Computed values

## monoclinic GdAsSO2 (#8)
SevenNet-l3i5 (machine-learned potential) results
remark: without LO-TO splitting
highest Γ-point phonon frequency: 584 cm-1

## monoclinic PbHg2SeTe2 (#8)
PET-OMAD-S (machine-learned potential) results
remark: without LO-TO splitting
highest Γ-point phonon frequency: 166 cm-1

## tetragonal intermetallic Ti2Co2In (#127)
MACE-MPA-0 (machine-learned potential) results
remark: without LO-TO splitting
highest Γ-point phonon frequency: 250 cm-1

## tetragonal strontium palladium zinc silicide (Sr2Pd4ZnSi3) (#115)
SevenNet-0 (machine-learned potential) results
remark: without LO-TO splitting
highest Γ-point phonon frequency: 273 cm-1

## tetragonal intermetallic WMn2Zn (#123)
GGA-PBEsol results
remark: without LO-TO splitting
highest Γ-point phonon frequency: 253 cm-1

## YCuTe2 (P-3m1)
GGA-PBEsol results
remark: without LO-TO splitting
highest Γ-point phonon frequency: 189 cm-1

## tetragonal intermetallic Hf8CoPd3 (#123)
MACE-MPA-0 (machine-learned potential) results
remark: without LO-TO splitting
highest Γ-point phonon frequency: 168 cm-1

## TaRuAl (Amm2)
PET-MAD-S 1.6 (machine-learned potential) results
remark: without LO-TO splitting
highest Γ-point phonon frequency: 513 cm-1

## rhombohedral In4Te2SeS (#160)
PET-OMat-S+D3(BJ) (machine-learned potential) results
remark: without LO-TO splitting
highest Γ-point phonon frequency: 228 cm-1

## Hg5BeS3Se3 (P3m1)
PET-OMat-S (machine-learned potential) results
remark: without LO-TO splitting
highest Γ-point phonon frequency: 568 cm-1

## tetragonal intermetallic CoNiCu3Al5 (#99)
r²SCAN results
remark: without LO-TO splitting
highest Γ-point phonon frequency: 394 cm-1

## tetragonal intermetallic TaRuCo2 (#123)
GGA-PBEsol results
remark: without LO-TO splitting
highest Γ-point phonon frequency: 242 cm-1

## Cd4SnSTe4 (R-3m)
PET-OMAD-S (machine-learned potential) results
remark: without LO-TO splitting
highest Γ-point phonon frequency: 164 cm-1

## cubic intermetallic UCr2 (#227)
r²SCAN results
remark: without LO-TO splitting
highest Γ-point phonon frequency: 381 cm-1

## tetragonal intermetallic LaMnAl6 (#123)
MACE-MPA-0 (machine-learned potential) results
remark: without LO-TO splitting
highest Γ-point phonon frequency: 410 cm-1

## rhombohedral intermetallic AgIn2Bi (#160)
SevenNet-0 (machine-learned potential) results
remark: without LO-TO splitting
highest Γ-point phonon frequency: 106 cm-1

## high-temperature La2WO6, -0.75% biaxial strain in the (001) plane
GGA-PBEsol results
remark: without LO-TO splitting
highest Γ-point phonon frequency: 880 cm-1

## trigonal Sb2B2P3As (#156)
HSE results
remark: without LO-TO splitting
highest Γ-point phonon frequency: 841 cm-1

## trigonal hafnium palladium oxide (HfPd2O6) (#162)
MACE-MPA-0+D3(BJ) (machine-learned potential) results
remark: without LO-TO splitting
highest Γ-point phonon frequency: 701 cm-1

## rhombohedral rubidium potassium copper phosphide (Rb2KCu3P2) (#166)
GGA-PBEsol results
remark: without LO-TO splitting
highest Γ-point phonon frequency: 369 cm-1

## tetragonal intermetallic NbNi2Al (#123)
PET-OMat-S (machine-learned potential) results
remark: without LO-TO splitting
highest Γ-point phonon frequency: 316 cm-1

## triclinic C34H42N6NiS4 (#2), at 1.5 GPa
r2SCAN+D3(BJ) results
remark: without LO-TO splitting
highest Γ-point phonon frequency: 3240 cm-1

## trigonal RbCoO6Cl (#149)
GGA-PBEsol results
remark: without LO-TO splitting
highest Γ-point phonon frequency: 751 cm-1

## monoclinic titanium tantalum tungsten carbide (Ti2Ta2W2C3) (#12)
MACE-MPA-0 (machine-learned potential) results
remark: without LO-TO splitting
highest Γ-point phonon frequency: 627 cm-1

## FeMn2PtNi4 (Pmmm)
PET-OMat-S (machine-learned potential) results
remark: not the ground state; without LO-TO splitting
highest Γ-point phonon frequency: 276 cm-1

## orthorhombic sodium tin iodide (Na2SnI4) (#65)
PET-OMat-S (machine-learned potential) results
remark: without LO-TO splitting
highest Γ-point phonon frequency: 153 cm-1

## trigonal intermetallic Ti5Cu7 (#164)
EAM (force field) results
remark: without LO-TO splitting
highest Γ-point phonon frequency: 374 cm-1

## orthorhombic Sr2CoO3H (#71)
SevenNet-l3i5 (machine-learned potential) results
remark: without LO-TO splitting
highest Γ-point phonon frequency: 630 cm-1

## hexagonal cobalt boride (Co2B3) (#194)
PET-OMat-S (machine-learned potential) results
remark: without LO-TO splitting
highest Γ-point phonon frequency: 684 cm-1

## Zr4Ti2TaBi (Amm2)
MACE-MPA-0 (machine-learned potential) results
remark: without LO-TO splitting
highest Γ-point phonon frequency: 177 cm-1

## SnPb3Se2Te2 (Cmmm)
MACE-MPA-0 (machine-learned potential) results
remark: without LO-TO splitting
highest Γ-point phonon frequency: 117 cm-1

## monoclinic Pb2MgSTeSe (#8)
MACE-MPA-0 (machine-learned potential) results
remark: without LO-TO splitting
highest Γ-point phonon frequency: 248 cm-1